1. silicon carbide (SiC) [F-43m, cubic], intrinsic stacking fault (ISF) on (111), 2% biaxial compressive strain in the plane: HSE06 on r2SCAN geometries change in electron potential energy across the fault in the direction of the cation face 0.215 eV